Computed values

formula, method, remark, result
amorphous Ta77Zn23 oxide, r2SCAN with HSE06's shift, a learned potential made the glass, calculated Tauc-plot optical bandgap 4.65 eV; n (λ = 633 nm) 2.086
amorphous 67.5HfO2·19.2Al2O3·13.2Ta2O5, r2SCAN with HSE06's shift, a learned potential made the glass, calculated Tauc-plot optical bandgap 5.16 eV; n (λ = 633 nm) 1.979
amorphous 76.4TiO2·18.8GeO2·4.7Ta2O5, r2SCAN+rVV10, a learned potential made the glass, density 4.472 g/cm3; Young's modulus (Y) 108 GPa; average cation CN 5.41; average bond length d_avg 1.916 angstrom; formation energy E_f -2.98 eV per atom
amorphous (In2O3)0.562(SnO2)0.438, DFT (r2SCAN), a learned potential made the glass, static dielectric constant 15.1